First-principles data

| crystal | case | theory | remark | result |
|---|---|---|---|---|
| reaction Ru(PhEt)(chd)* → Ru(cyclo[C(CH2CH2)CHCHCHCHCH])(chd)* + H* on Ru(10-15) precovered with 5.9 NH per nm² | 1.69 nm² cell, PhEt: ethylbenzene, chd: 1,3-cyclohexadiene | RPBE//rev-vdW-DF2 | the layer rearranges into a higher form than its reference, and a lower one may exist; the search may have missed a lower arrangement of the layer | energy of the transition state relative to the gas-phase reactant 1.84 eV; energy of the transition state less that on the clean surface, both relative to the gas 3.64 eV |
| splitting of RhH(CO)4* into RhH(CO)3* and CO* on the (111) face of rhodium with preadsorbed hydrogen at 9.9 × 10¹⁴ cm⁻² | slab cell with a surface area of 1.01 nm² | rev-vdW-DF2 | this method missed its lab check on clean surfaces' barriers | energy of the transition state relative to the gas-phase reactant -3.42 eV |
| reaction Mo(CH2CHCH2)Cp(CO)2* → Mo(cyclo[CCHCHCHCH])(CH2CHCH2)(CO)2* + H* on Mo(321) | - | rev-vdW-DF2 | this method missed its lab check | energy of the transition state relative to the gas-phase reactant -4.76 eV |